Computed values

| crystal | case | method | remark | log10 of the pre-exponential factor for the reaction from the adsorbed state in s⁻¹ at 250 °C | log10 k_fwd (k_fwd in s⁻¹, adsorbed reactant) at 250 °C |
|---|---|---|---|---|---|
| clean (110) facet of W | reaction Hf(NMe2)4 → Hf(NMe2)3* + NMe2* (Hf(NMe2)4 = tetrakis(dimethylamido)hafnium) at a full inhibitor layer of ethanethiol (bound by EtSH → C2H5S* + ½ H2; 6.1 per nm²), surface cell area 1.48 nm², p = 10 Pa | transition-state theory on r²SCAN+rVV10 | not checked against measurements; from a constrained structure, not a true saddle; the inhibitors move aside, over an unknown barrier; with estimated vibrations | 8.2 | -26.7 |
| amorphous SiO2 with 4.1×10¹⁴ OH/cm² | reaction Ru(tmm)(CO)3 → Ru(tmm)(CO)2* + CO (Ru(tmm)(CO)3 = tricarbonyl(trimethylenemethane)ruthenium) at a full inhibitor layer of trimethoxy(phenyl)silane (bound by SiPh(OMe)3 + H* → SiC8H11O2* + CH4O; 2.1 per nm²), surface cell area 1.45 nm², p = 10 Pa | transition-state theory on r²SCAN+rVV10 | not checked against measurements; one patch of a glass that a learned potential made; the slab has a lower form; with estimated vibrations | 11.9 | -11.1 |
| clean (0001) facet of Ru | reaction Hf(OiPr)4 → Hf(OiPr)3* + OiPr* (Hf(OiPr)4 = tetraisopropoxohafnium) at a full inhibitor layer of butanethiol (bound by BuSH → C4H9S* + ½ H2; 5.7 per nm²), surface cell area 1.57 nm², p = 10 Pa | transition-state theory on r²SCAN+rVV10 | not checked against measurements; a surface atom is drawn up, over an unknown barrier; from a constrained structure, not a true saddle; its electronic state is in doubt; with estimated vibrations | 10.7 | -66.2 |
| clean (111) facet of Cu | reaction Hf(NMe2)4 → C8H23HfN4* + H* (by C-H scission; Hf(NMe2)4 = tetrakis(dimethylamido)hafnium) at a full inhibitor layer of benzenethiol (bound by PhSH → C6H5S* + ½ H2; 5.4 per nm²), less one molecule per cell,, surface cell area 1.48 nm², p = 10 Pa | transition-state theory on r²SCAN+rVV10 | not checked against measurements; a higher saddle may lie on the way; a surface atom is drawn up, over an unknown barrier; an unconfirmed saddle; the inhibitors move aside, over an unknown barrier; with estimated vibrations | 9.9 | -17.1 |
| amorphous Si3N4 with surface densities of 4.3 NH2 and 4.3 NH per nm² | reaction Ru(tmm)(CO)3 → Ru(tmm)(CO)2* + CO (Ru(tmm)(CO)3 = tricarbonyl(trimethylenemethane)ruthenium) at a full inhibitor layer of butanoic acid (bound by nPrCOOH + NH2* → C4H7O2* + NH3; 4.3 per nm²), less one molecule per cell,, surface cell area 1.16 nm², p = 10 Pa | transition-state theory on r²SCAN+rVV10 | not checked against measurements; its edge-sharing tetrahedra may be unusually reactive; one patch of a glass that a learned potential made; the slab has a lower form; with estimated vibrations | 13.5 | -7.4 |
| pristine TiN(100) | reaction [C2H5O]* + RuCp2 → C5H5* + [C2H5O]Ru(C5H5) (RuCp2 = bis(cyclopentadienyl)ruthenium) at a full inhibitor layer of ethanol (bound by EtOH → C2H5O* + ½ H2; 6.7 per nm²), surface cell area 1.78 nm², p = 10 Pa | transition-state theory on r²SCAN+rVV10 | not checked against measurements; from a constrained structure, not a true saddle; with estimated vibrations | 12.8 | -51.8 |
| amorphous HfO2 with 6.7×10¹⁴ OH/cm² | reaction O-H* + Ru(tmm)(CO)3 → O-Ru(CO)3(tmm·H)* (Ru(tmm)(CO)3 = tricarbonyl(trimethylenemethane)ruthenium) at a full inhibitor layer of butanethiol (bound by BuSH + OH* → C4H9S* + H2O; 3.3 per nm²), surface cell area 1.19 nm², p = 10 Pa | transition-state theory on r²SCAN+rVV10 | not checked against measurements; from a constrained structure, not a true saddle; one patch of a glass that a learned potential made; the true top may be higher; with estimated vibrations | 11.9 | -11.8 |
| amorphous Al2O3 with 7.2 OH per nm² | reaction O-H* + Ru(tmm)(CO)3 → O-Ru(CO)3(tmm·H)* (Ru(tmm)(CO)3 = tricarbonyl(trimethylenemethane)ruthenium) at a full inhibitor layer of bis(dimethylamino)dimethylsilane (bound by SiMe2(NMe2)2 + H* → SiC4H12N* + C2H7N; 1.8 per nm²), 1.11 nm² cell, gas at 10 Pa | transition-state theory on r²SCAN+rVV10 | not checked against measurements; an unconfirmed saddle; one patch of a glass that a learned potential made; the slab has a lower form; with estimated vibrations | 12.0 | -1.4 |
| clean (110) facet of Mo | reaction [C5H14NSi]* + SiH2(NEt2)2 → NEt2* + [C5H14NSi]SiH2(NEt2)* (SiH2(NEt2)2 = bis(diethylamino)silane) at a full inhibitor layer of (dimethylamino)trimethylsilane (bound by SiMe3(NMe2) → SiC5H14N* + ½ H2; 2.0 per nm²), surface cell area 1.54 nm², p = 10 Pa | transition-state theory on r²SCAN+rVV10 | not checked against measurements; from a constrained structure, not a true saddle; with estimated vibrations | 11.7 | -19.7 |